When PtNiCu2 [Pmm2] is calculated with r2SCAN, the electronic density of states near the Fermi level (within about 0.2 eV) is 0.750 states/eV per atom, the mean Fermi velocity ⟨vF⟩ is 3.375 10⁵ m/s and the largest single-site spin moment (m_max) is 0.664 μB.